| Compound | Space group | Case | observed | Functional | Remark | Result |
|---|---|---|---|---|---|---|
| Y2PN | P4/mmm | - | - | PBE | - | θ_D^el 492.6 K |
| AsBiGaIn | #160 | - | - | rSCAN | doubtful: it includes the strain energy of another functional's geometry | formation enthalpy -0.19 eV atom⁻¹ |
| Cs2FH(11-20) surface | #166 | 4.3 Å film | - | SevenNet-0+D3(BJ) (machine-learned potential) | - | surface energy σ 0.22 J/m² |
| akimotoite (MgSiO3) | R-3 | (11-20) surface, 4.7 Å film | - | r2SCAN | - | electron affinity 2.31 eV |
| rock-salt BaS(110) surface | - | 6.7 Å film | BaS (cubic, Fm-3m): electron affinity 0.84 eV (800 K) | PBEsol | - | electron affinity 2.37 eV |
| rock-salt SeY | - | - | - | rSCAN | - | DOS within ~0.4 eV of E_F 0.475 states/eV per atom |
| InAlO3 | Cm | Sn substituting for In (4-fold site), 25% Sn | - | PBE | doubtful | M_tot per cell 0.362 Bohr magnetons; largest atomic spin magnetic moment 0.105 Bohr magnetons |
| NZr(10-10) surface | #194 | 11.0 Å film | - | WC | doubtful | DOS within ~0.2 eV of E_F 0.351 states/eV per atom |